Computed values

r2SCAN predicts that Ga on Al's site next to a vacancy of O in theta-Al2O3 in C2/m (in its lowest form at each charge) (remark: not checked against measurements) has a lowest principal value of the elastic dipole tensor for q = -2, E$_{F}$ = E$_{VBM}$ (positive = expansive) of 9.8 eV, a second-largest principal value of the elastic dipole tensor P$_{ij}$ at q = -2 with the Fermi level at the valence band edge (positive sign for expansion) of 10.2 eV and an elastic dipole tensor, max. principal value (q = -2, E$_{F}$ at VBM, > 0 for expansion) of 17.2 eV.
rev-vdW-DF2 predicts that the cleavage of CHNH* into CNH* and H* on Al/Cu-terminated η2-CuAl(001) (setting with b shortest and a longest) (remark: this method missed its lab check) has an energy barrier for the surface reaction from the adsorbed initial state of 1.65 eV.
rev-vdW-DF2 on r2SCAN+rVV10 geometries gives the reaction Si-OH + CH3OH → Si-OCH3 + H2O of one molecule with one Si-OH bond in amorphous SiO2 with one OH group to six Si (modelled as Si36O75H6) (at one 1.61 Å bond picked as typical, with the attacked Si bonded to 4 O, and the leaving O to 1 H and 1 Si at an angle of 127° to the bond) (remark: the same calculation in r2SCAN+rVV10 missed its lab check on reaction energies; the glass is a bond-switching model) an E$_{products}$ − E$_{reactants}$ (free molecule and empty glass as reactants, byproduct removed to the gas phase) of 0.20 eV.
ωB97X-D3(BJ) predicts that the product complex in the RuH(PF$_{3}$)$_{4}$ + NH$_{3}$ abstraction channel of the gas-phase RuH$_{2}$(PF$_{3}$)$_{4}$ + NH$_{2}$ reaction (doublet state) has a scissile Ru–H bond distance of 3.28 Å, a Mayer bond order (MBO) of the Ru–H bond cleaved during the reaction of 0.00, a N–H distance (bond formed in the reaction) of 1.01 Å and a nitrogen-hydrogen bond order from Mayer analysis for the bond that the reaction forms of 0.98.
r2SCAN ΔSCF gives the Al$_{\mathrm{B}}$–N$_{\mathrm{B}}$ pair in h-boron nitride (at the measured lattice, charge 0, atom: Al with 4 N at 1.75 to 2.08 Å, part of the defect) (remark: such values missed their lab check, which had only other elements) an Al 2p core-level shift with respect to Al_B in the 0 charge state of 0.17 eV, an initial-state component of the Al 2p XPS chemical shift, referenced to aluminum substituting for boron in the 0 charge state of 0.21 eV and a final-state component of the Al 2p CLS (vs. Al_B with q = 0) of -0.04 eV.
DD-RSH-CAM gives the point defect Ru$_{\mathrm{Sn}}$ in ordered inverse spinel zinc orthostannate in P4$_{1}$22 a lowest value of q among the stable charge states of -1 e.
PW6B95-D3(BJ)//ωB97X-D3(BJ) gives the reactant complex of the gas-phase protolysis SiCl3OH + H2O → SiCl2(OH)2 + HCl (singlet) (remark: not checked against measurements) a ΔH_298 with respect to the isolated reactants of -28.5 kJ/mol.
HSE06 predicts that Li on Al's site in wurtzite AlN in P63mc (charge +1, spin 3/2, about C3v symmetry, nucleus: N with 4 Al at 1.87 to 1.94 Å, 3.13 Å from the atom with the most spin) has an isotropic part of the nitrogen-14 hyperfine tensor of 0.50 MHz, an axial part b of the ¹⁴N hyperfine interaction (A∥ = a$_{iso}$ + 2b) of 0.26 MHz, a ¹⁴N quadrupole coupling constant e²qQ/h of 0.29 MHz, an electric field gradient asymmetry parameter of 0.00, a N↑ − N↓ in the atom's Voronoi cell of 0.025 electrons and a s-projected spin magnetization within the atom's PAW sphere of 0.001 electrons.
r2SCAN predicts that substitutional Ru_Si at the coincidence-site interface of C54-structure TiSi$_{2}$(001) with TiN(111) terminated by Ti (lowest-energy site, 1.38 nm² per solute atom, 7:19 surface-cell supercell match, 4.2° in-plane twist, strain of -3.1% and -3.6% applied to TiN, a < b < c) (remark: an idealized interface, with no sites tried inside the TiN; the host has moments that may be an artifact; the interface was relaxed in a higher electronic state) has a r$_{min}$(Ru–Si) measured from the solute of 2.32 Å, a r$_{min}$(Ru–Ti) measured from the solute of 2.61 Å, an on-site moment of the Ru solute by Hirshfeld population analysis of 0.00 Bohr magnetons and a Voronoi volume V$_{V}$ of solute Ru of 13.6 Å3.
harmonic transition-state theory on rev-vdW-DF2 gives the carbon-depositing step CCCC* → CCC* + C* on mixed aluminum/cobalt-terminated CoAl(110) (remark: this method missed its lab check on barriers; the program warned about an electronic state) a log10 of the backward rate constant in site⁻¹ s⁻¹ at 300 °C and unit coverages of -0.8.
r2SCAN + transition-state theory gives (H$_{2}$)_i in amorphous In–Ga–Zn–O (In:Ga:Zn = 3:2:1) (sites beside voids, averaged) (remark: a learned potential made the glass; not checked against measurements) a log10 of the per-second rate of H$_{2}$ relocation over the lowest barrier, 0 charge state, 100 °C of -0.9, a log10 of the per-second rate of H$_{2}$ relocation over the lowest barrier, 0 charge state, 250 °C of 2.9 and a log10 of the per-second rate of H$_{2}$ relocation over the lowest barrier, 0 charge state, 400 °C of 5.0.
LAK on r2SCAN geometries gives an O atom (bonded to 1 Ga and 2 Zn at 1.84 to 1.98 Å) in In-Ga-Zn oxide (amorphous, 1:3:6 metal atomic ratio) (defect-free, melt-quenched sample 8) (remark: such values missed their lab check; a learned potential made the glass; the sign means little, as η is near 1) a ¹⁷O C_Q of -4.26 MHz.
r2SCAN gives monoclinic (P21/c) Hf0.5Zr0.5O2 with La on 9.38% of the cation sites and P on 9.38% of the cation sites (stress-free, one quasi-random Hf13Zr13La3P3O64 cell) (remark: not checked against measurements) a minimum pseudocubic lattice parameter of 5.178 Å, an intermediate edge length of the pseudocubic cell of 5.183 Å and a maximum pseudocubic lattice parameter of 5.471 Å.
r2SCAN+rVV10 predicts that a supported Bi_4 cluster on a single layer of WS$_{2}$ (adsorbed without reacting with the surface) (remark: this method missed its lab check) has a relative energy of the upright or heaped isomer with respect to the flat-lying isomer of -1.57 eV.
r2SCAN predicts that an O atom (bonded to 1 Ga and 3 Zn; 2.69 Å from the defect) at interstitial H (charge -1; as H on metal; nearest metals Zn at 1.6 Å, Zn at 2.0 Å, Zn at 2.4 Å, Ga at 2.5 Å and Ga at 2.9 Å) in amorphous Ga-Zn oxide (Ga:Zn = 1:2) (remark: not checked against measurements; a learned potential made the glass; usually not the lowest form at this charge; includes a lasting rearrangement of the glass; without the cell's charged background, about 0.2 eV higher per unit of positive charge; with the core hole its sign may differ) has an initial-state chemical shift of the O 1s binding energy from its mean in the defect-free film of -0.58 eV and a defect-induced initial-state shift in the O 1s binding energy of the same atom of -0.07 eV.
PBEsol ΔSCF on r2SCAN+rVV10 geometries gives a Ti atom (in C6H18N3Ti; bonded to 3 N, and to O of the surface) of the adsorbed product of the step O-H* + Ti(NMe2)4 → O-Ti(NMe2)3* + HNMe2 on OH/H-terminated Ge(100)-(2×1) (one of each per dimer, all OH on the same side of the dimer row) (θ = 0.78 nm⁻²) (remark: not checked against measurements; the product may have lower forms; less sure, as electrons probably drifted into a level that the hole pulls down; less sure for a transition metal in a compound) a core-level Ti 2p3/2 binding-energy shift (relative to Ti bonded to 4 N in gaseous Ti(NMe2)4) of -0.25 eV.